DFT results

Crystal	Symmetry	System	Theory	Remark	Result
Ca2CoPt3Si4	P-4m2	neutral Co-on-Si antisite (site 2 of 3), 30-atom cell	BEEF-vdW	doubtful	net magnetic moment of the simulation cell (spin only) 3.454 μB
Ga2S3	I41md	Ge substituting for Ga, 1 in 16	DFT (r2SCAN)	-	net magnetic moment of the simulation cell (spin only) 1 μB; highest spin magnetic moment among all atomic sites 0.198 μB
MgZn5S5Se	P3m1, no. 156	P_Se center, 1 in every 4 substituted	DFT (r2SCAN)	doubtful: the moment doesn't fit the electron count, so bands are partly filled on this k-mesh	net magnetic moment of the simulation cell (spin only) 0.556 μB; highest spin magnetic moment among all atomic sites 0.167 μB
MgZn5O6	P-4m2	neutral Mg vacancy, 48-atom cell	DFT (r2SCAN)	-	net magnetic moment of the simulation cell (spin only) 2 μB; highest spin magnetic moment among all atomic sites 0.401 μB
ScNiF5	C2/c	neutral Ni vacancy, 28-atom cell	WC	not the ground state; doubtful: the moment doesn't fit the electron count, so bands are partly filled on this k-mesh	net magnetic moment of the simulation cell (spin only) 4.289 μB; highest spin magnetic moment among all atomic sites 1.603 μB
Ba2P7Br	P21/m	neutral P vacancy (site 3 of 5), 40-atom cell	v2-sregTM	-	net magnetic moment of the simulation cell (spin only) 1.044 μB; highest spin magnetic moment among all atomic sites 0.094 μB
TaNbO5	C2, no. 5	H_O center (site 1 of 6), 1 in every 20 substituted	DFT (PBEsol)	doubtful: the moment doesn't fit the electron count, so bands are partly filled on this k-mesh	net magnetic moment of the simulation cell (spin only) 0.678 μB; highest spin magnetic moment among all atomic sites 0.143 μB
TiPt2Se3Te3	P3m1, no. 156	Ti_Te^{0} center (site 3 of 3), 36 atoms per supercell	HSE06+D3(BJ)	-	net magnetic moment of the simulation cell (spin only) 0.398 μB; highest spin magnetic moment among all atomic sites 0.305 μB
MnS2O6F2 (manganese(II) fluorosulfate)	P-3, no. 147	Mn_S^{0} center, 33 atoms per supercell	rVV10	-	net magnetic moment of the simulation cell (spin only) 16 μB; highest spin magnetic moment among all atomic sites 3.919 μB
Sb4Se3Te3	-	Si substituting for Sb (site 2 of 4) in a sheet, 1 in 8	DFT (PBEsol)	doubtful: the moment doesn't fit the electron count, so bands are partly filled on this k-mesh	net magnetic moment of the simulation cell (spin only) 0.778 μB; highest spin magnetic moment among all atomic sites 0.108 μB
RbNbAsO5Cl	P4/nmm, no. 129	Vac_Rb^{0} center, 36 atoms per supercell	HLE17	-	net magnetic moment of the simulation cell (spin only) 0.996 μB; highest spin magnetic moment among all atomic sites 0.181 μB
In2S3	R-3c	Bi substituting for S, 1 in 18	DFT (r2SCAN)	doubtful: the moment doesn't fit the electron count, so bands are partly filled on this k-mesh	net magnetic moment of the simulation cell (spin only) 0.750 μB; highest spin magnetic moment among all atomic sites 0.213 μB